Ta2NbW3 [Cmmm], (010) surface, 20.4 Å film by HSE06 → work function 4.9 eV
Ga2TaTi3C2 [P3m1, no. 156] by PBEsol → bulk modulus 166 GPa
CrMgCs2H6 [P-3m1, no. 164], neutral interstitial cesium (Cs_i), 30-atom cell, μ_i = μ_i(pure element) by PET-OMat-S (machine-learned potential) (remark: doubtful: a label or description may not fit the structure that was computed) → formation energy 2.1 eV
InAuTi4N2 [P-6m2, no. 187], neutral gold vacancy defect (VAu), simulation box of 32 atoms by r²SCAN → mean outward shift of the defect site's first shell of neighbours -0.012 Å, largest shift of a host atom 0.036 Å
PdPtFe2 [P4/mmm, no. 123], (110) surface plane, d_slab = 7.6 Å by PBEsol → work function 4.9 eV
MoTa2O6 [C2/m, no. 12] by r²SCAN+D3(BJ)-ATM → calculated band gap 0.0 eV
AlRu6Zr5 [C2/m, no. 12], substitutional hafnium impurity at the zirconium site (HfZr) (site 3 of 3), 1 of 10 replaced by MACE-MPA-0 (machine-learned potential) → substitution energy -0.4 eV
RhTeBr [P3m1, no. 156] by PET-OMat-S+D3(BJ) (machine-learned potential) → bulk modulus 37 GPa
WRh, (110) film, about 8 Å thick ({100} on the underlying cubic axes), with Ir for the outermost Rh by r²SCAN → density of states within about 0.2 eV of the Fermi level 0.945 states/eV per atom
Ti6C3N2 [C2/m, no. 12] by optB88-vdW → density of states within about 0.4 eV of the Fermi level 0.366 states/eV per atom
Sb4SiSe8 [F-43m] by WC → volume 29 Å³ per atom
NaCl-type InTe, substitutional iodine impurity at the tellurium site (ITe), 1 of 16 replaced by r²SCAN (remark: doubtful) → substitution energy 0.1 eV